Simulation summary

With r2SCAN, we obtain for Li₂MgTi₂N₄ in R3̄m a ⟨γ⟩_Wulff of 0.63 J/m2, a Wulff area fraction of the main facet family of 58 %, a flatness of the crystal's equilibrium form of 3.28, an elongation of the Wulff shape of 1, a sphericity of the Wulff shape of 0.68 and a nanoparticle formation energy (size 5 nm) of -1.313 eV/atom.